crystal & space group & system & functional & result \\
\hline
ScVSi (scandium vanadium silicide) & P4/nmm & - & r²SCAN & formation energy per atom -0.69 eV/atom \\
NdPtGe2 & Immm & - & r²SCAN & interband part of Im ε(ω) at a photon energy of 3 eV 16; interband part of Im ε(ω) at a photon energy of 5 eV 9.9 \\
Fe₅Co₄Ge (iron cobalt germanide) & C2/m & - & r²SCAN & C11 317 GPa; C12 133 GPa; C13 114 GPa; C22 364 GPa; C23 71.6 GPa; C33 350 GPa \\
Mg₂TiTa₂N₆ (magnesium titanium tantalum nitride) & C2/m & - & r²SCAN & E above hull 79 meV/atom; E_coh 6.11 eV/atom; D_calc 7.31 g cm⁻³; formation energy per atom including spin-orbit coupling -1.312 eV/atom \\
Ba₂AlSn₂F₁₁ (barium aluminum tin fluoride) & P3₂ & 119Sn Mössbauer effect & r²SCAN & mean isomer shift δ with respect to CaSnO₃ or SnO₂ 3.40 mm/s \\
Nb-Ni-Ir compound Nb₆NiIr & Pm-3 & - & r²SCAN & optical absorption per unit volume of a small spherical particle in water between 400 and 700 nm 9.0 μm²/μm³; optical absorption per unit volume of a small spherical particle in water between 700 and 1350 nm 2.7 μm²/μm³ \\
Y12Cu6Ga & Im-3 & - & r²SCAN & Bader partial charge averaged over Cu sites -1.86 e; Bader partial charge averaged over Ga sites -2.57 e \\
RbK₂GdP₂O₈ & P-3m1 & - & r²SCAN & average Bader volume of Rb 26.1 Å^3; average Bader volume of K 18.8 Å^3; average Bader volume of Gd 14.4 Å^3; average Bader volume of P 2.8 Å^3; average Bader volume of O 16.8 Å^3 \\